First-principles data

β-Si3N4(0001) with 6.0 NH2 and 6.0 NH per nm², then modified (NH2 replaced by Cl: 0.7 per nm²), recoil ejection of SiCl from the surface, recoil group: whole SiCl, direction: outward normal, Si-N bonds to surface: 3, depth of group's Si below highest atom: 2.30 Å, cell: 1.50 nm², temperature: 0 K / r²SCAN molecular dynamics (remark: not checked against measurements; it's so stretched that it may come apart) / kinetic energy left in the outward centre-of-mass motion of SiCl once free of the surface, estimated for a recoil of 44.05 eV: 24.31 eV